formula	system	theory	remark	thermochemical threshold energy at 0 K [eV]
gas-phase dissociative ionization e⁻ + TaMeCl4 → TaCl4 + CH3⁺ + 2 e⁻	-	ωB97M-V//ωB97X-D3(BJ)	not checked against measurements	12.02
dissociative (e,2e) reaction of gas-phase MoOCl leading to neutral MoCl and the O⁺ ion	-	PBE0-D3(BJ)//ωB97X-D3(BJ)	not checked against measurements	19.79
gas-phase dissociative ionization e⁻ + InH3(NHMe2) → InH3⁺ (as loosely held pieces) + HNMe2 + 2 e⁻	-	CCSD(T)//ωB97X-D3(BJ)	not checked against measurements	10.57
the gas-phase ion-pair formation e⁻ + CoClBr2 → CoBr2⁺ + Cl⁻ + e⁻	-	r²SCAN-D4//ωB97X-D3(BJ)	not checked against measurements; a ground state's spin is unsure	8.56
the gas-phase dissociative ionization e⁻ + GaMe2(OSiH3) → GaMe2⁺ + SiH3O + 2 e⁻	-	CCSD(T)//ωB97X-D3(BJ)	not checked against measurements	11.03
dissociative ionization of gas-phase BF(NH3) by electron impact to give B(NH3)⁺ + F + 2e⁻	-	B2GP-PLYP-D3(BJ)//ωB97X-D3(BJ)	not checked against measurements	13.15
electron ionization of gaseous MgCl(OH) with neutral loss of MgCl to leave OH⁺ and 2 free electrons	-	B2GP-PLYP-D3(BJ)//ωB97X-D3(BJ)	not checked against measurements	17.51
gas-phase ion-pair formation e⁻ + In(O)Me → InMe⁺ + O⁻ + e⁻	-	ωB97M-V//ωB97X-D3(BJ)	not checked against measurements	9.22
the gas-phase dissociative electron attachment e⁻ + Ta(NEt2)3 → Ta(NEt2)2 + NEt2⁻	-	PBE0-D3(BJ)//ωB97X-D3(BJ)	not checked against measurements	2.94
the gas-phase dissociative electron attachment e⁻ + Si(O)MeF → SiMeF + O⁻	-	ωB97M-V//ωB97X-D3(BJ)	not checked against measurements	4.66
ion-pair process e⁻ + Co(SiH3)(CO)4 → [Co(SiH3)(CO)3]⁻ + [CO]⁺ + e⁻ (gas phase)	-	PBE0-D3(BJ)//ωB97X-D3(BJ)	not checked against measurements; the double hybrid and the other functionals disagree	13.34
gas-phase ion-pair formation e⁻ + Mo(MeCp)(CO) → Mo(CO)⁺ + MeCp⁻ + e⁻	-	ωB97M-V//ωB97X-D3(BJ)	not checked against measurements; a ground state's spin is unsure	8.62
EI fragmentation pathway LuH + e⁻ → Lu⁺ + H + 2e⁻ (gas phase)	-	CCSD(T)//ωB97X-D3(BJ)	not checked against measurements	8.36
the gas-phase dissociative electron attachment e⁻ + PtCl2(CO)2 → PtCl(CO)2 + Cl⁻	-	ωB97M-V//ωB97X-D3(BJ)	not checked against measurements	-0.26
electron ionization of gaseous SnF(NH2)3 with neutral loss of SnF(NH2)2 to leave NH2⁺ and 2 free electrons	-	r²SCAN-D4//ωB97X-D3(BJ)	not checked against measurements	13.85
gas-phase dissociative electron attachment e⁻ + Si(vinyl)F → SiF⁻ + C2H3	-	CCSD(T)//ωB97X-D3(BJ)	not checked against measurements	2.83
gas-phase ion-pair formation e⁻ + iPrCp → C8H10⁺ (SMILES CC(C)C1=CC=C[C]1) (rearranged) + H⁻ + e⁻	parent molecule: isopropylcyclopentadienyl radical	r²SCAN-D4//ωB97X-D3(BJ)	not checked against measurements	11.15
gas-phase dissociative ionization e⁻ + GaMe2(O2CH) → GaMe(O2CH)⁺ + CH3 + 2 e⁻	-	PBE0-D3(BJ)//ωB97X-D3(BJ)	not checked against measurements	9.93
gas-phase dissociative ionization e⁻ + BMe(OMe)2 → B(OMe)2⁺ + CH3 + 2 e⁻	-	ωB97M-V//ωB97X-D3(BJ)	not checked against measurements	10.47
dissociative (e,2e) reaction of gas-phase RuOBr leading to neutral RuO and the Br⁺ ion	-	PBE0-D3(BJ)//ωB97X-D3(BJ)	not checked against measurements; a ground state's spin is unsure	14.85
gas-phase negative ion formation via e⁻ + COI2 → CI2 + O⁻	-	B2GP-PLYP-D3(BJ)//ωB97X-D3(BJ)	not checked against measurements	5.97
the gas-phase dissociative ionization e⁻ + AlCl2(NH2) → AlCl(NH2)⁺ + Cl + 2 e⁻	-	r²SCAN-D4//ωB97X-D3(BJ)	not checked against measurements	12.43
the gas-phase ion-pair formation e⁻ + NiBr → Ni⁺ + Br⁻ + e⁻	-	B2GP-PLYP-D3(BJ)//ωB97X-D3(BJ)	not checked against measurements	7.79
the gas-phase dissociative ionization e⁻ + Ge(CH2SiMe3)Cl3 → Ge(CH2SiMe3)Cl2⁺ + Cl + 2 e⁻	-	B2GP-PLYP-D3(BJ)//ωB97X-D3(BJ)	not checked against measurements	11.10